r²SCAN+D3(BJ)-ATM run on rhombohedral V5Al2C3 in R-3m, no. 166 (remark: doubtful: it includes the strain energy of another functional's geometry) finished: formation energy = -0.64 eV per atom
DFT-PBEsol run on monoclinic La4Zn4InGa3 in Pm, no. 6 finished: formation energy = -0.53 eV per atom
DFT-PBEsol run on orthorhombic Hf2GaSi2 in Immm, no. 71 finished: formation energy = -0.66 eV per atom
PET-OMat-S (machine-learned potential) run on YLi2Ga2 in I4/mmm finished: formation energy = -0.32 eV per atom
DFT-r2SCAN run on YZr4TiGe4 in P4/m finished: formation energy = -0.80 eV per atom
DFT-PBEsol run on orthorhombic RbAuO2 in Cmcm, no. 63 (remark: doubtful) finished: formation energy = -0.76 eV per atom
DFT-r2SCAN run on HfCo2Ni2Ga3 in P-4m2 finished: formation energy = -0.34 eV per atom
MACE-MPA-0 (machine-learned potential) run on Cu5CoPd3Pt in Pmm2 finished: formation energy = -0.04 eV per atom
r²SCAN+rVV10 run on cubic TaTi2 in Fd-3m, no. 227 (remark: doubtful: it includes the strain energy of another functional's geometry) finished: formation energy = 0.19 eV per atom
DFT-PBEsol run on tetragonal Ce2FeO4 in I4/mmm, no. 139 finished: formation energy = -2.65 eV per atom
DFT-PBEsol run on rhombohedral ordered Sn0.5Ge1.5C3 in R3m, no. 160 finished: formation energy = 0.99 eV per atom
DFT (LDA) run on monoclinic Rb2BaSn2Se4 in C2/m, no. 12 (remark: doubtful: it includes the strain energy of another functional's geometry) finished: formation energy = -1.05 eV per atom
DFT-PBEsol run on hexagonal Ta6FeAl2 in P-62m, no. 189 finished: formation energy = -0.16 eV per atom
SOGGA run on monoclinic SrSn2NiF8 in P2/m, no. 10 (remark: doubtful: it includes the strain energy of another functional's geometry) finished: formation energy = -2.39 eV per atom
DFT-r2SCAN run on MoWCoNi2Si4 in C2, C2 order with 100% unlike pairs finished: formation energy = -0.07 eV per atom
DFT (LDA) run on trigonal Sn2ZrSe4Te2 in P-3m1, no. 164 (remark: doubtful: it includes the strain energy of another functional's geometry) finished: formation energy = -0.58 eV per atom
r²SCAN+D3(BJ) run on monoclinic C4HP5 in P2_1/c, no. 14 finished: formation energy = 0.60 eV per atom
DFT-r2SCAN run on tetragonal Hf3Ti3Ni4Zn2 in I4/mmm, no. 139, ordered I4/mmm structure with 78% unlike-atom pairs finished: formation energy = -0.29 eV per atom
DFT-r2SCAN run on monoclinic WMo2CrC4 in Cm, no. 8 finished: formation energy = -0.09 eV per atom
PET-OMAD-S (machine-learned potential) run on rhombohedral ordered Sn0.6Ge0.1Si0.3 in R3m, no. 160 finished: formation energy = 0.13 eV per atom
DFT-PBEsol run on ZnPb3S3Se in R3m finished: formation energy = -0.48 eV per atom
PET-OMAD-S (machine-learned potential) run on tetragonal Ca4BiS2Cl in I4/mmm, no. 139 finished: formation energy = -1.75 eV per atom
DFT-r2SCAN run on K3TaSeTe3 in R3m finished: formation energy = -1.06 eV per atom
DFT-HSE06 run on trigonal Zr3Si5C8 in P3m1, no. 156 (remark: doubtful: it includes the strain energy of another functional's geometry) finished: formation energy = -0.05 eV per atom